DFT results

We ran r²SCAN on a P(Se) (q = 0) center in hexagonal Ti4C2PSe (#187) (32-atom supercell) and found that its average outward relaxation of the first-neighbor shell around the defect is -0.054 angstrom and its largest atomic shift in the host crystal is 0.054 angstrom.